Calculated properties

DD-r²SCAN predicts that a S vacancy in molybdenite (molybdenum disulfide) [P6_3/mmc] (total magnetization (μB): 0 for q = 0, 1 for q = -1) (remark: may be a broken-symmetry spin state; from an extrapolated curve; such barriers missed their lab check, and real ones can be far lower) has a classical capture barrier from the configuration-coordinate curves (electron capture at charge 0) of 0.90 eV.